With PBE0-D3(BJ)/SMD//B3LYP-D4, we obtain for aqueous-phase scission of the yttrium–oxygen bond in Y(OH)F(H₂O)-OY(OH)₂(H₂O) (a molecular model for Y₂O₃) by the F⁻ ion (3 further explicit waters, etchant at 1 mol/L, a path on which the metal first binds the new group) (remark: this method missed its lab check; the metal has fewer neighbors than in many solids, so may react far more easily than its film; the metal may hold too few waters; ωB97M-V's barriers on metals are below measured ones; forms with a further bridge, which can be much lower, were left out) a Gibbs energy of activation at 25 °C taken as the largest increase from the reactants or any preceding minimum of 34.7 kJ/mol and a log10 of the Eyring rate constant per bond (s⁻¹) at 25 °C and 1 M etchant of 6.7.
With LAK on r²SCAN geometries, we obtain for a Ga atom (neighbours O at 1.87, 1.87, 1.88 and 1.93 Å; nearest metal Ga at 3.05 Å; 4.06 Å from the defect) at an O vacancy (charge +1; the missing O was bonded to 1 In and 2 Ga; nearest metals Ga at 1.7 Å, In at 2.0 Å, Ga at 2.4 Å, Zn at 2.7 Å and Ga at 3.6 Å) in amorphous In-Ga-Zn-O (In:Ga:Zn = 1:2:1) (remark: a learned potential made the glass; this form is never the stable one in HSE06) a Ns↑ − Ns↓ in the atom's PAW sphere of 0.003 electrons, a p-projected spin density integrated over the atomic PAW sphere of 0.003 electrons and an atomic d spin population ρd within the PAW radius of 0.001 electrons.
With PBEsol ΔSCF on r²SCAN+rVV10 geometries, we obtain for a surface W atom (bonded to 10 W, and to S of the adsorbate; level with the adsorbate-free surface's top heavy atom; one of 2 alike) beside reacted SF6 (split into FS (on W) and 5 × F (on W)) on adsorbate-free W(110) (coverage 0.88 per nm²) (remark: its lab check passed, but had no case like this; other products may be lower) a W 4f7/2 BE (vs. EF, one-point calibration to experiment) of 31.21 eV and a W 4f7/2 relative binding energy (substrate line set to zero) of -0.18 eV.
With r²SCAN-D4/SMD//B3LYP-D4, we obtain for the oxidation of the Ga–P bond in the GaP cluster model Ga(OH)₂(H₂O)-PH₂ by Cl₂ in aqueous solution (3 further explicit waters, etchant at 1 mol/L, multistep oxidation) (remark: this method missed its lab check; no saddle was found, so a constrained structure stands in for it; includes the metal's uptake of water; the metal may hold too few waters) a Gibbs energy of the first transition state relative to the separated reactants (P-Cl forms and Cl-Cl breaks, 25 °C) of 10.9 kJ/mol and a G_rel(TS2) at 25 °C (P–Cl bond making, isolated reactants = 0) of -201.0 kJ/mol.
Calculations on the gas-phase dissociation B(SMe)3⁻ → B(SMe)2⁻ + SMe with ωB97M-V//ωB97X-D3(BJ) (remark: not checked against measurements; the ion is at best metastable) yield a D(0 K) of 2.88 eV.
Calculations on La in place of Hf at the 180° domain wall on (010) in polar orthorhombic (Pca21) HfO2 (with the tetragonal pattern kept and the polar layers in register, at -1% biaxial strain across the polar axis, charge -1, defect at (0, 0, 0) of the non-polar parent's cell, one defect per 53 Å² of wall, wall moving with oxygen staying in its cation tetrahedron) with HSE06 on r²SCAN+rVV10 geometries (remark: not checked against measurements; the wall slides freely from some places; uncorrected for its images' field, which can attract the wall) yield an overall energy barrier for the domain wall to pass the defect, easier direction of 0.435 eV and a highest overall energy barrier for domain-wall motion past the defect in the harder direction of 0.673 eV.
Calculations on an O atom (bonded to 1 In and 3 Zn; 2.80 Å from the defect) at interstitial H (charge -1; as a hydroxyl; nearest metals Zn at 2.3 Å, In at 2.5 Å, In at 2.6 Å, In at 2.8 Å and In at 2.8 Å) in a-InZnO (In:Zn = 1:1) with r2SCAN (remark: such values missed their lab check; a learned potential made the glass; metals trap two of the electrons, and in HSE06 such forms are almost never as stable as charge +1; includes a lasting rearrangement of the glass) yield a ¹⁷O QCC (C_Q) of 2.11 MHz and an EFG asymmetry parameter η of 0.42.
Calculations on the gas-phase dissociative electron attachment e⁻ + ZnCl(OMe) → ZnCl⁻ + OCH3 with B2GP-PLYP-D3(BJ)//ωB97X-D3(BJ) (remark: not checked against measurements) yield a 0 K thermochemical limit for the reaction of 1.38 eV.
With transition-state theory on optB88-vdW//r²SCAN+rVV10, we obtain for MoOF4 adsorbed on a full inhibitor layer of aniline (bound by aniline → C6H6N* + ½ H2; 2.6 per nm²), less one molecule per cell, on clean molybdenum (110) surface (1.54 nm² cell) (remark: not checked against measurements; with estimated vibrations) an Arrhenius activation energy for molecular desorption (400 °C) of 4.25 eV, a log10 k_des (k_des in s⁻¹) for desorption of the intact molecule at 250 °C of -23.8, a log10 k_des (k_des in s⁻¹) for desorption of the intact molecule at 400 °C of -14.6 and a log10 k_des (k_des in s⁻¹) for desorption of the intact molecule at 550 °C of -8.8.
With r2SCAN, we obtain for an O atom (bonded to 4 In; 2.80 Å from the defect) at interstitial H (charge -1; as H on metal; nearest metals In at 1.8 Å, In at 2.2 Å, In at 2.5 Å, In at 3.0 Å and In at 3.1 Å) in a-InGaO (In:Ga = 3:1) (remark: such values missed their lab check; a learned potential made the glass; usually not the lowest form at this charge) a ¹⁷O QCC (C_Q) of 4.45 MHz and an EFG asymmetry parameter η of 0.50.
Calculations on Re₃Ge₇ (space group Cmcm) (r2SCAN structure, axes a < b < c) with LAK + Boltzmann transport with a constant relaxation time (remark: the same calculation in r2SCAN missed its lab check on Hall coefficients for a constant mean free path; so anisotropic that a polycrystal's value can lie far from the mean) yield a low-field Hall coefficient R0 for H ∥ a at T = 295 K of -62.6 ×10⁻¹⁰ m³/C, an ordinary Hall effect (OHE) coefficient in a weak b-axis magnetic field at 295 K (negative for electrons) of -13.0 ×10⁻¹⁰ m³/C, a low-field ordinary Hall coefficient RH at 295 K for B ∥ c of -5.95 ×10⁻¹⁰ m³/C and an orientationally averaged weak-field ordinary Hall coefficient at 295 K of -27.2 ×10⁻¹⁰ m³/C.
With r²SCAN+rVV10, we obtain for vacancy-compensated La-doped ZrO₂ (monoclinic, P21/c) with 6.25% La on cation sites and 1.56% vacancies on O sites (clamped to the polar phase's (001) plane at +2% biaxial strain, in its own lowest orientation, one quasi-random Zr30La2O63 cell) an effective coordination of La atoms of 6.1, an average first-shell bond length of La of 2.360 Å, an effective coordination of Zr atoms of 6.5, an average first-shell bond length of Zr of 2.139 Å, an effective coordination of O atoms of 3.3 and an average first-shell bond length of O of 2.147 Å.